First-principles data

compound, space group, method, shear modulus [GPa], Young's modulus [GPa]
Tl4As2S5, "Cm, no. 8", r2SCAN+rVV10, 7, 19
hexagonal AlCe3, -, DFT-r2SCAN, 23, 57
Nb2O2F3, "C2/c, no. 15", DFT-r2SCAN, 55, 140
Ti5Te4, "I4/m, no. 87", DFT-r2SCAN, 28, 69
RbZnCl3, P21, DFT-r2SCAN, 4, 11
Sn4Rh2Pr, "Pnma, no. 62", DFT-r2SCAN, 47, 123
ordered Cd0.25Zn0.75Te, "I-42m, no. 121", DFT-r2SCAN, 22, 56
SnLa3O6, "R-3, no. 148", DFT-r2SCAN, 38, 103